With r²SCAN, we obtain for monoclinic AgNaSi2O3Se2 in No. 3 a compression modulus of 29 GPa.

With r²SCAN, we obtain for tetragonal ZnRu2LaP in No. 129 a density of 8.39 g/cm³, a decomposition energy (negative if stable) of 18 meV atom⁻¹, a cohesive energy of 5.03 eV atom⁻¹ and a total DOS at the Fermi energy of 0.30 per eV per atom.

With r²SCAN, we obtain for tetragonal Co13Mn8As8 in No. 119 a formation energy of -0.19 eV atom⁻¹.

With r²SCAN, we obtain for monoclinic Nb8Mn3O16 in No. 8 a density of 5.90 g/cm³, a decomposition energy (negative if stable) of 43 meV atom⁻¹, a cohesive energy of 6.43 eV atom⁻¹ and a total DOS at the Fermi energy of 0.09 per eV per atom.

Calculations on rhombohedral Sc2LiTe4 in No. 166 with r²SCAN yield a total magnetic moment per atom of 0.00 μB per atom.

With r²SCAN, we obtain for cubic AlCuScLi in No. 216 a computed Eg of 0.00 eV.

With r²SCAN, we obtain for the neutral Va_O defect in trigonal SrBAsO5 in No. 144 (O-rich conditions) a ΔEf of 2.25 eV.

Calculations on hexagonal Hf3RbN4 in No. 186 with r²SCAN yield a formation energy of -1.54 eV atom⁻¹.

With HSE06, we obtain for hexagonal Sr3LuB3O9 in No. 186 a V/N of 12.7 Å³ per atom.

Calculations on monoclinic Pa4Tl11LiF32 in No. 8 with PBE0 yield a computed Eg of 5.36 eV.

Calculations on monoclinic MoWBiKO8 in No. 5 with r²SCAN+rVV10 yield a total magnetic moment per atom of 0.00 μB per atom.

Calculations on rhombohedral Mo3Cr2O12 in No. 167 with r²SCAN+U yield a formation energy of -2.06 eV atom⁻¹.

Calculations on orthorhombic TiO7N2 in No. 43 with HSE06 yield a formation energy of -0.99 eV atom⁻¹.

Calculations on triclinic Pt5Ni6 in No. 1 with r²SCAN yield a density of 15.39 g/cm³, a decomposition energy (negative if stable) of 31 meV atom⁻¹, a cohesive energy of 5.21 eV atom⁻¹ and a total DOS at the Fermi energy of 0.73 per eV per atom.

Calculations on trigonal Mn2MgP2 in No. 164 with HSE06 yield a computed Eg (direct) of 1.74 eV.

Calculations on the AlV4C3 MAX phase(0001) surface with r²SCAN yield a surface energy of 2.43 J/m².